We ran r2SCAN on hexagonal Hf3Cu4Ge2 in #189 (uniaxial strain ε = +2.4% along [11-20]) and found that its mean ε_trans is -0.703 %.